Computed values

Mn5Ge (Cmmm, #65) | r²SCAN | volume: 13.9 Å³ per atom
Ba3MgIn2 (P4/mmm, #123) | r²SCAN | volume: 39.8 Å³ per atom